DFT results

Crystal; Case; Method; Remark; Activation barrier from the separately adsorbed reactants [eV]
reaction Ru(cymene)(chd)* + O* → Ru(cyclo[C(CH(CH3)2)CHCHC(CH2)CHCH])(chd)* + OH* on Ru(0001) precovered with 7.5 O per nm²; 1.59 nm² cell, chd: 1,3-cyclohexadiene, cymene: p-cymene; rev-vdW-DF2; "this method missed its lab check on clean surfaces' barriers; includes a transfer of charge that depends on the cell, and is probably overstated"; 1.49
the reaction RhCl(CO)2* + B* → Rh(CO)2* + BCl* on Rh(211) precovered with 10.3 B per nm²; 1.07 nm² cell; rev-vdW-DF2; "this method missed its lab check on clean surfaces' barriers; it may split as it lands; the surface itself rearranges"; 1.00
Langmuir–Hinshelwood reaction of Mo(acac)* with H* to Mo* + Hacac* on the Mo(111) facet; Hacac: acetylacetone (enol), acac: acetylacetonate; RPBE//rev-vdW-DF2; "the saddle is only one stage's, and another may be higher; DFT didn't follow the whole path"; 2.06
the reaction Zr(CH3)Br3* + H* → ZrBr3* + CH4* on Al-terminated D023-ZrAl3(110); -; rev-vdW-DF2; this method missed its lab check; 0.98
reaction Ir(MeCp)(cod)* + O* → Ir(cod)* + cyclo[C(CH3)(O)CHCHCHCH]* on Ir(111) precovered with 7.4 O per nm²; 1.61 nm² cell, cod: 1,5-cyclooctadiene; RPBE//rev-vdW-DF2; "includes a transfer of charge that depends on the cell, and is probably overstated; the barrier may be too high, as the path starts above the reactants' lowest state; the path may rise further; only an estimate, as no saddle converged"; 3.24